Simulation summary

crystal, case, functional, remark, common logarithm of the rate coefficient in s⁻¹ for crossing the barrier from the adsorbed state at 25 °C, common logarithm of the rate coefficient in s⁻¹ for crossing the barrier from the adsorbed state at 250 °C, common logarithm of the rate coefficient in s⁻¹ for crossing the barrier from the adsorbed state at 600 °C
α-cristobalite SiO2(101) with 4.9 single silanols per nm², "etch step (*NH)2(*O)SiF + HF(g) + H2O(g) → (*NH)2SiF2 + *OH + H2O(g) (HF breaking the Si-O back bond, with H2O as the proton's relay; NH in place of two of the site's O neighbours), 1.63 nm² cell", transition-state theory on HSE06-D3(BJ)//r2SCAN+rVV10, r2SCAN+rVV10 missed its lab check on barriers; a lower path may exist, -22.3, -8.0, -0.5